DFT results

| Compound | Space group | System | Method | Remark | Lattice thermal conductivity at 300 K (1e21 defects/cm³) [W/(m K)] |
|---|---|---|---|---|---|
| 3C-SiC | F-43m | Gd on Si's site, charge -1, no free-carrier scattering | HSE06 (partly with r2SCAN force constants) + T-matrix and Boltzmann transport | the same calculation in r2SCAN missed its lab check on dopants that give free carriers; the defect's scattering is probably a little low; rough, as it's largely extrapolated to long waves; from a small supercell, whose images affect the defect strongly | 47.2 |